Computed values

Within DFT (LDA), hexagonal Er₃CuAl₃Si₂ (erbium copper aluminum silicide) (space group P6̄2m, hexagonal) (remark: 4f moments left out) is found to have a total magnetic moment per atom of 0.00 Bohr magnetons per atom.

monoclinic MnTiSe₄ (manganese titanium selenide) (space group P2/m, monoclinic) was studied in optB88-vdW, where its total magnetic moment per atom equals 0.00 Bohr magnetons per atom.

Within DFT (r2SCAN), monoclinic La₂Ni₂Si₂C (space group C2/m, monoclinic) is found to have a total magnetic moment per atom of 0.00 Bohr magnetons per atom.

Within DFT (r2SCAN), cubic RuGe₅₃ (ruthenium germanide) (space group F4̄3m, cubic) is found to have a total magnetic moment per atom of 0.00 Bohr magnetons per atom.